Compound & Space group & Case & Theory & Total spin magnetic moment of the cell [μB] & Maximum local spin moment [μB] \\
\hline
tetragonal Na$_{5}$CuO$_{2}$S & No. 123 & Mg on the Cu site, 1 in 4 & WC & 0.926 & 0.271 \\
KBa2TlI6 & R3 & Cs substituting for Ba (site 1 of 2), 1 in 8 & PBEsol & 1 & 0.218 \\